Calculated properties

Ir3Zn7 (space group C2/m) / hybrid DFT (HSE06) (remark: doubtful: it includes the strain energy of another functional's geometry) / formation energy from the elements: -0.27 eV atom⁻¹
AgZn<sub>3</sub>Cu<sub>2</sub>Y<sub>6</sub> (space group #107) / DFT-PBEsol / formation energy from the elements: -0.31 eV atom⁻¹
TaTiSi (space group #129) / hybrid DFT (HSE06) (remark: doubtful: it includes the strain energy of another functional's geometry) / formation energy from the elements: -0.64 eV atom⁻¹
Si<sub>2</sub>SO<sub>3</sub> (space group #5) / RPA@r2SCAN / formation energy from the elements: -2.44 eV atom⁻¹